Ba2Y2Mn4O11 [Cmmm] | r²SCAN+U shifted to the HSE06 gap | direct absorption edge (α = 1 μm⁻¹): 3.00 eV | theoretical absorption threshold measured from the band-gap energy: 0.18 eV | direct absorption edge (α = 10 μm⁻¹): 3.11 eV | 589 nm absorption coefficient due to k-conserving transitions: 0.00 per μm | η_max of an ideal 0.5 μm thick solar cell (direct transitions only): 4.2 %